Computed values

## tetragonal HfAg₃ in P4/nmm
GGA-PBEsol results
lowest optical phonon at the zone centre (negative if imaginary): 55.46 cm⁻¹

## rhombohedral Cr₂Pd₂C (101̄1) surface in R3̄m, 7.2 Å film
GGA-PBEsol results
remark: doubtful
density of states within about 0.2 eV of the Fermi level: 1.003 states/eV per atom
spin polarisation near the Fermi level: 12.41 %
largest spin moment on one atom: 1.666 μB

## monoclinic BaAu₄As₂ (1 0 0) surface in C2/m, 12.0 Å film
r²SCAN results
mean distance to the nearest neighbour: 2.596 Å
distance between the film's outermost nuclei: 11.05 Å
shortest distance between two atoms: 2.401 Å

## monoclinic AgCu₇ in P2/m, substitutional Cd impurity at the Cu site (site 5 of 5), 1 in 28
GGA-PBEsol results
substitution energy: 0.22 eV

## 1T-NbS2 in P-3m1, Si substituting for S, 12.5% Si
rVV10 results
density of states within about 0.4 eV of the Fermi level: 0.531 states/eV per atom

## CoPt2 in Cmcm, (001) surface, 7.6 Å film
GGA-PBEsol results
calculated band gap: 0.00 eV

## tetragonal V₅Se₄ in I4/m, substitutional Si impurity at the vanadium site (12-fold site), 6.67% Si
r2SCAN+D3(BJ) results
density of states within about 0.4 eV of the Fermi level: 0.559 states/eV per atom

## orthorhombic CaZnO₂ (0 0 1) surface in Pnma, 10.7 Å film
TM results
calculated smallest direct gap: 1.966 eV

## tetragonal Sc₂IrPt (1 1 0) surface in P4/mmm, 6.8 Å film
N12 results
work function: 3.64 eV

## CaTlI₃, substitutional Hg impurity at the Tl site in a sheet, 1 in 6
r²SCAN results
remark: doubtful
electron affinity: 4.91 eV

## triclinic InSe₃ in P1
rVV10 results
formation energy: -0.24 eV/atom

## monoclinic ordered Cd₀.₂Zn₀.₈Te (0 1 0) surface in Cm, 6.5 Å film
SevenNet-l3i5 (machine-learned potential) results
surface energy: 0.22 J/m2

## trigonal Al₃B₅P₅As₃ in P3m1, substitutional Se impurity at the P site (site 1 of 5), 1 in 15
r2SCAN+D4 results
remark: doubtful: the cells may differ in a second way, such as a distortion that only some of them made, so their differences needn't come from the stated change
substitution energy: 1.39 eV

## rhombohedral Mg₂Co₃Ga in R3̄m, neutral Mg-on-Ga antisite defect, 24-atom cell, from the pure elements
HSE results
remark: doubtful: it includes the strain energy of another functional's geometry
formation energy: 1.52 eV

## CrVO4-type PVO₄, neutral P vacancy, 36-atom cell, from the pure elements
GGA-PBEsol results
remark: not the ground state
formation energy: 3.18 eV

## tetragonal ZrCoPt₂ in I4/mmm
HSE results
remark: doubtful: it includes the strain energy of another functional's geometry
formation energy: -1.02 eV/atom

## LiGaI4 in I-4, Pb substituting for Ga, 1 in 5
r²SCAN results
net spin moment of the cell: 1 μB
largest spin moment on one atom: 0.153 μB

## orthorhombic ordered Mo₁.₅W₁.₅Al₄ in Amm2
r²SCAN results
volume: 15.2 Å³/atom

## cubic MgMnAu₂ (1 1 0) surface in Fm3̄m, 9.0 Å film
HSE results
net magnetic moment: 1.17 μB/atom

## monoclinic ZrAu₆Ag in C2/m, neutral Zr-on-Ag antisite defect, 32-atom cell
HISS results
density of states within about 0.4 eV of the Fermi level: 0.322 states/eV per atom

## monoclinic silver nickelate (AgNiO₂) in C2/m, (1 0 0) face, 5.2 Å film
r²SCAN results
mean distance to the nearest neighbour: 1.901 Å
distance between the film's outermost nuclei: 3.505 Å
shortest distance between two atoms: 1.836 Å

## L12 CrPt3 in Pm-3m, Cu substituting for Cr, 1 in 8
GGA-PBEsol results
remark: doubtful
substitution energy: 0.42 eV

## Hf3S2SeTe3 in R3, sheet, 1 layer
r2SCAN+D3(BJ) results
formation energy: -1.28 eV/atom

## PdCr2Te4 in I41/amd, neutral Te-on-Cr antisite, 28-atom cell, from the pure elements
r²SCAN results
formation energy: 1.80 eV

## hexagonal zinc selenide, substitutional Ge impurity at the Zn site, 1 in 18
r²SCAN results
calculated widest gap near the Fermi level: 1.107 eV
calculated gap between filled and empty levels: 1.107 eV
measured: undoped ZnSe (wurtzite, P63mc): band gap = 2.8 eV (0 K, direct)

## trigonal Sr₃VSi₂O₈ in P3̄m1, neutral Sr vacancy (23-fold site), 42-atom cell, from the pure elements
GGA-PBEsol results
remark: doubtful: the cell's symmetry or starting geometry may have kept it from a lower structure
formation energy: 2.31 eV

## tetragonal Ca₂Ir₂In in P4/mbm
PET-OMAD-S (machine-learned potential) results
elastic constant C44: 34.03 GPa
Poisson's ratio (Hill average): 0.338
longitudinal speed of sound in a polycrystal: 3.855 km/s
transverse speed of sound in a polycrystal: 1.907 km/s
elastic Debye temperature: 229.6 K

## GaAl3N3Sb, neutral Al vacancy (site 3 of 3) in a sheet, 32-atom cell
r²SCAN results
remark: doubtful
work function: 4.72 eV

## hexagonal Zr₅BSn₃ in P6₃/mcm, substitutional Bi impurity at the Sn site, 1 in 12
GGA-PBEsol results
density of states within about 0.4 eV of the Fermi level: 0.597 states/eV per atom

## tetragonal Tl₅Te₂Br in I4/mcm, neutral Tl-on-Te antisite defect, 32-atom cell, from the pure elements
GGA-PBEsol results
formation energy: 1.93 eV

## orthorhombic Fe₁₂B₅Si in Immm, neutral Si-on-Fe antisite defect (14-fold site), 36-atom cell
r2SCAN+rVV10 results
remark: doubtful: the cells may differ in a second way, such as a distortion that only some of them made, so their differences needn't come from the stated change
density of states within about 0.4 eV of the Fermi level: 0.525 states/eV per atom
spin polarisation near the Fermi level: -33.44 %
net spin moment of the cell: 52.05 μB
largest spin moment on one atom: 2.732 μB

## Ru2CuAl in P4/mmm
BEEF-vdW results
volume: 13.4 Å³/atom